r2SCAN shifted to the HSE06 gap run on CaLaPuN3 (No. 11) finished: long-wavelength refractive index = 2.94, high-frequency dielectric constant = 8.62, refractive index at 589 nm = 3.60, optical anisotropy Δn in the long-wavelength limit = 0.093, birefringence value (Δn) at λ = 589 nm = 1.293, photon energy hν at the 1 per micron onset of direct absorption = 1.32 eV
r2SCAN shifted to the HSE06 gap run on Ba2Ti6O11N2 (Cm) finished: long-wavelength refractive index = 2.29, high-frequency dielectric constant = 5.24, refractive index at 589 nm = 2.40, optical anisotropy Δn in the long-wavelength limit = 0.163, birefringence value (Δn) at λ = 589 nm = 0.210, Abbe number Vd = 15
r2SCAN+rVV10 shifted to the HSE06 gap run on C3H3AgN2O3S (No. 14) finished: long-wavelength refractive index = 1.77, high-frequency dielectric constant = 3.15, refractive index at 589 nm = 1.80, optical anisotropy Δn in the long-wavelength limit = 0.179, birefringence value (Δn) at λ = 589 nm = 0.193, Abbe number Vd = 42
r2SCAN+rVV10 shifted to the HSE06 gap run on PbThF6 (No. 13) finished: long-wavelength refractive index = 1.67, high-frequency dielectric constant = 2.79, refractive index at 589 nm = 1.69, optical anisotropy Δn in the long-wavelength limit = 0.024, birefringence value (Δn) at λ = 589 nm = 0.025, Abbe number Vd = 56
r2SCAN+rVV10 shifted to the HSE06 gap run on C8H6ClN3O2S4 (P-1) finished: long-wavelength refractive index = 2.11, high-frequency dielectric constant = 4.45, refractive index at 589 nm = 2.95, optical anisotropy Δn in the long-wavelength limit = 0.976, birefringence value (Δn) at λ = 589 nm = 2.652, photon energy hν at the 1 per micron onset of direct absorption = 2.15 eV
r2SCAN shifted to the HSE06 gap run on ScBe3As3 (No. 148) finished: long-wavelength refractive index = 3.57, high-frequency dielectric constant = 12.8, refractive index at 589 nm = 4.52, optical anisotropy Δn in the long-wavelength limit = 0.394, birefringence value (Δn) at λ = 589 nm = 0.499, photon energy hν at the 1 per micron onset of direct absorption = 1.22 eV
r2SCAN shifted to the HSE06 gap run on NaZnPOS3 (No. 1) finished: long-wavelength refractive index = 2.01, high-frequency dielectric constant = 4.04, refractive index at 589 nm = 2.07, optical anisotropy Δn in the long-wavelength limit = 0.197, birefringence value (Δn) at λ = 589 nm = 0.224, Abbe number Vd = 25
r2SCAN+rVV10 shifted to the HSE06 gap run on Tl2SrPuCl8 (No. 10) finished: long-wavelength refractive index = 2.18, high-frequency dielectric constant = 4.74, refractive index at 589 nm = 2.00, optical anisotropy Δn in the long-wavelength limit = 0.155, birefringence value (Δn) at λ = 589 nm = 0.071, photon energy hν at the 1 per micron onset of direct absorption = 1.01 eV
r2SCAN shifted to the HSE06 gap run on CaB3O5(OH) (No. 33) finished: long-wavelength refractive index = 1.61, high-frequency dielectric constant = 2.61, refractive index at 589 nm = 1.63, optical anisotropy Δn in the long-wavelength limit = 0.032, birefringence value (Δn) at λ = 589 nm = 0.034, Abbe number Vd = 86; vs measured: CaB3O5(OH) (fabianite, P21/c): refractive index 1.6375 (at 589 nm, middle principal value)
r2SCAN shifted to the HSE06 gap run on CaFe2O4-type calcium gallate finished: long-wavelength refractive index = 1.92, high-frequency dielectric constant = 3.68, refractive index at 589 nm = 1.94, optical anisotropy Δn in the long-wavelength limit = 0.027, birefringence value (Δn) at λ = 589 nm = 0.027, Abbe number Vd = 50; vs measured: CaGa2O4 (phase not stated): refractive index 1.778 (at 589 nm, greatest principal value)
r2SCAN+rVV10 shifted to the HSE06 gap run on C18H18N2S2 (No. 9) finished: long-wavelength refractive index = 1.84, high-frequency dielectric constant = 3.39, refractive index at 589 nm = 1.90, optical anisotropy Δn in the long-wavelength limit = 0.164, birefringence value (Δn) at λ = 589 nm = 0.184, Abbe number Vd = 19
r2SCAN+rVV10 shifted to the HSE06 gap run on K3Tb2DySe6 (No. 12) finished: long-wavelength refractive index = 2.28, high-frequency dielectric constant = 5.21, refractive index at 589 nm = 2.43, optical anisotropy Δn in the long-wavelength limit = 0.127, birefringence value (Δn) at λ = 589 nm = 0.175, Abbe number Vd = 11
r2SCAN shifted to the HSE06 gap run on NaCoZrSe3 (No. 11) finished: long-wavelength refractive index = 2.97, high-frequency dielectric constant = 8.85, refractive index at 589 nm = 3.24, optical anisotropy Δn in the long-wavelength limit = 0.633, birefringence value (Δn) at λ = 589 nm = 0.684, photon energy hν at the 1 per micron onset of direct absorption = 1.13 eV
r2SCAN+rVV10 shifted to the HSE06 gap run on TlScP2S6 (No. 43) finished: long-wavelength refractive index = 2.26, high-frequency dielectric constant = 5.12, refractive index at 589 nm = 2.39, optical anisotropy Δn in the long-wavelength limit = 0.146, birefringence value (Δn) at λ = 589 nm = 0.178, Abbe number Vd = 13
r2SCAN shifted to the HSE06 gap + SOC run on BaSr2PbF8 (No. 139) finished: long-wavelength refractive index = 1.58, high-frequency dielectric constant = 2.49, refractive index at 589 nm = 1.59, optical anisotropy Δn in the long-wavelength limit = 0.003, birefringence value (Δn) at λ = 589 nm = 0.003, Abbe number Vd = 53
r2SCAN+rVV10 shifted to the HSE06 gap run on Fr4K2BiSb (P-6m2) finished: long-wavelength refractive index = 2.84, high-frequency dielectric constant = 8.07, refractive index at 589 nm = 1.53, optical anisotropy Δn in the long-wavelength limit = 0.169, birefringence value (Δn) at λ = 589 nm = 0.853, photon energy hν at the 1 per micron onset of direct absorption = 0.66 eV
r2SCAN shifted to the HSE06 gap run on LiAsSe2 (No. 1) finished: long-wavelength refractive index = 3.18, high-frequency dielectric constant = 10.1, refractive index at 589 nm = 3.93, optical anisotropy Δn in the long-wavelength limit = 0.286, birefringence value (Δn) at λ = 589 nm = 0.543, photon energy hν at the 1 per micron onset of direct absorption = 1.46 eV
r2SCAN shifted to the HSE06 gap run on RbNa2AuO2 (No. 58) finished: long-wavelength refractive index = 1.87, high-frequency dielectric constant = 3.51, refractive index at 589 nm = 1.94, optical anisotropy Δn in the long-wavelength limit = 0.104, birefringence value (Δn) at λ = 589 nm = 0.121, Abbe number Vd = 18
r2SCAN+rVV10 shifted to the HSE06 gap run on RaGdAgS3 (C2/m) finished: long-wavelength refractive index = 2.43, high-frequency dielectric constant = 5.90, refractive index at 589 nm = 2.61, optical anisotropy Δn in the long-wavelength limit = 0.025, birefringence value (Δn) at λ = 589 nm = 0.083, photon energy hν at the 1 per micron onset of direct absorption = 2.57 eV
r2SCAN shifted to the HSE06 gap run on Ga2GeO5 (No. 58) finished: long-wavelength refractive index = 1.75, high-frequency dielectric constant = 3.07, refractive index at 589 nm = 1.77, optical anisotropy Δn in the long-wavelength limit = 0.013, birefringence value (Δn) at λ = 589 nm = 0.015, Abbe number Vd = 47
r2SCAN shifted to the HSE06 gap run on Sr2LaPaO6 (P21/c) finished: long-wavelength refractive index = 1.90, high-frequency dielectric constant = 3.60, refractive index at 589 nm = 1.93, optical anisotropy Δn in the long-wavelength limit = 0.023, birefringence value (Δn) at λ = 589 nm = 0.024, Abbe number Vd = 45
r2SCAN+rVV10 shifted to the HSE06 gap run on TlSrBr3 (No. 11) finished: long-wavelength refractive index = 1.89, high-frequency dielectric constant = 3.59, refractive index at 589 nm = 1.95, optical anisotropy Δn in the long-wavelength limit = 0.034, birefringence value (Δn) at λ = 589 nm = 0.039, Abbe number Vd = 23
r2SCAN+rVV10 shifted to the HSE06 gap run on Li2ReCl6 (No. 148) finished: long-wavelength refractive index = 1.92, high-frequency dielectric constant = 3.71, refractive index at 589 nm = 1.98, optical anisotropy Δn in the long-wavelength limit = 0.032, birefringence value (Δn) at λ = 589 nm = 0.039, Abbe number Vd = 19
r2SCAN+rVV10 shifted to the HSE06 gap run on InSnCl3 (R3c) finished: long-wavelength refractive index = 2.16, high-frequency dielectric constant = 4.68, refractive index at 589 nm = 2.28, optical anisotropy Δn in the long-wavelength limit = 0.073, birefringence value (Δn) at λ = 589 nm = 0.109, Abbe number Vd = 13